{"compound": "amorphous phase of In-Ga-Zn-O with 1:3:6 cation stoichiometry", "system": "O atom (neighbours Ga at 1.91 Å (which has 4 O), Zn at 1.92 Å (3 O), Zn at 2.07 Å (4 O), Zn at 2.39 Å (5 O); 2.42 Å from the defect) at an O vacancy holding one H (charge +1; as H on metal; the missing O was bonded to 1 Ga and 3 Zn; nearest metals Ga at 1.7 Å, Zn at 2.0 Å, Zn at 2.1 Å, Zn at 2.6 Å and Zn at 3.4 Å)", "method": "r2SCAN meta-GGA", "remark": "such values missed their lab check; a learned potential made the glass", "¹⁷O NMR quadrupolar coupling parameter C_Q [MHz]": 4.37, "ηQ": 0.64}
{"compound": "uncoated AlN(10-10) substrate", "system": "ordered monolayer of the carboxylic acid C9H18O2 (R-COOH → RCOO* + H*, R = octyl, H* on a surface anion)", "method": "BEEF-vdW on rev-vdW-DF2 geometries", "remark": "this kind of calculation missed its lab check", "surface coverage that minimizes the energy per molecule (out of 2.59, 3.24 and 4.32) [molecules/nm²]": 3.24}
{"compound": "amorphous Ga-Zn oxide (Ga:Zn = 1:1)", "system": "O atom (neighbours Ga at 1.81 Å (which has 4 O), Zn at 1.87 Å (4 O), Zn at 2.07 Å (5 O); 2.63 Å from the defect) at an O vacancy (charge +2; the missing O was bonded to 2 Ga and 2 Zn; nearest metals Ga at 2.2 Å, Zn at 2.4 Å, Zn at 2.5 Å, Ga at 2.6 Å and Ga at 3.2 Å)", "method": "r2SCAN ΔSCF", "remark": "not checked against measurements; a learned potential made the glass; without the cell's charged background, about 0.2 eV higher per unit of positive charge", "XPS chemical shift ΔEb of the O 1s level relative to its mean in the defect-free film [eV]": -0.27}
{"compound": "WSi2", "space_group": "I4/mmm", "system": "Ga migration by the vacancy mechanism, on Si's site, paired with a vacancy of Si", "method": "RPBE on r2SCAN geometries", "remark": "not checked against measurements; may not be converged with the cell's size", "vacancy–solute binding energy, positive for attraction [eV]": -0.11}
{"compound": "gaseous AsO2I", "system": "name: iododioxoarsenic", "method": "binary-encounter-Bethe (BEB) theory on G0W0 levels//ωB97X-D3(BJ)", "remark": "not checked against measurements", "total electron impact ionisation cross-section at 12 eV [Å²]": 0.199, "total electron impact ionisation cross-section at 15 eV [Å²]": 1.58, "total electron impact ionisation cross-section at 20 eV [Å²]": 4.10, "total electron impact ionisation cross-section at 30 eV [Å²]": 7.50, "total electron impact ionisation cross-section at 50 eV [Å²]": 10.3, "total electron impact ionisation cross-section at 70 eV [Å²]": 10.9}
{"compound": "the reaction H2O* → OH* + H* on Ru(10-15) precovered with 1.8 (EtCp) per nm²", "system": "1.69 nm² cell", "method": "optB88-vdW//rev-vdW-DF2", "remark": "the same calculation in rev-vdW-DF2 missed its lab check on clean surfaces' barriers; any barrier to entering the layer is left out", "transition-state energy referenced to the vapour-phase reactant [eV]": -0.13}
{"compound": "silver (Ag)", "space_group": "Fm-3m, #225", "system": "unsupported 1.19-nm-thick nanosheet with (111) faces, made, slab of 5 atomic layers, ordered H adlayer (6.9 atoms/nm²) on the top surface", "method": "RPBE on rescaled r2SCAN geometries", "remark": "this method missed its lab check on elements' work functions", "work function Φ averaged over both faces [eV]": 4.33}
{"compound": "hydroxylated anatase TiO2(001) at a terminal OH coverage of 4.7 nm⁻²", "system": "Cl atom (bonded to Si, and to Ti of the surface; accepting an H bond from O; one of 2 alike) of intact adsorbed Si(nPr)Cl3, θ = 0.78 nm⁻²", "method": "PBEsol ΔSCF on r2SCAN+rVV10 geometries", "remark": "not checked against measurements; the real surface's full reconstruction is left out", "ΔEB(Cl 2p3/2) vs. gas-phase Si(nPr)Cl3 Cl bonded to Si [eV]": -1.70}
{"compound": "one Nb atom on suspended single-layer 1T-PtS2 with a closest-spaced pair of V_S, one per face", "method": "HSE06+rVV10 on r2SCAN+rVV10 geometries", "remark": "not checked against measurements; may not be converged; the empty opening is metastable; a trap on the path costs more to leave", "cross-layer diffusion barrier starting at the landing site [eV]": 0.82}
{"compound": "•N≡Si2Ga dangling bond with an added F, near the interface of Si3N4 on polar-face GaN", "system": "Ga-face (0001) GaN/a-Si3N4 interface 1, 1.1 Å into the Si3N4", "method": "HSE06 hybrid DFT", "remark": "one site in one model; this method missed its lab check", "A_iso(14N) of the atom with the highest spin population, q = +1 [MHz]": 28.9}
{"compound": "hydroxylated α-Al2O3(0001), with 15.3 bridging OH per nm²", "system": "F atom (in a molecule with no bond to the surface; bonded to C; one of 6 alike) of intact adsorbed hexafluoroacetylacetone (enol), coverage 0.73 per nm²", "method": "r2SCAN ΔSCF on r2SCAN+rVV10 geometries", "remark": "not checked against measurements; at best metastable, as a reacted form is lower", "initial-state part of the F 1s shift (relative to F bonded to C in gaseous Hhfac, a mean over 6 such atoms) [eV]": -0.17}
{"compound": "Ir(111), with a quarter layer of O in fcc hollows (2×2)", "system": "C atom (bonded to O and Co, and to Ir of the surface; one of 2 alike) of intact adsorbed dicobalt hexacarbonyl tert-butylacetylene, coverage 0.98 per nm²", "method": "RPBE ΔSCF on r2SCAN+rVV10 geometries", "remark": "its lab check passed, but had no case like this; at best metastable, as a reacted form is lower", "BE(C 1s) relative to the Fermi edge with single-line experimental calibration [eV]": 285.61}